Computed values

## NiCo2Si6 [I4/mmm, No. 139]
MACE-MPA-0 (machine-learned potential) results
lowest zone-center optical phonon frequency (negative if imaginary): 137.8 cm⁻¹

## ZrSrSi2 [Amm2, No. 38]
PBEsol results
lowest zone-center optical phonon frequency (negative if imaginary): 132.6 cm⁻¹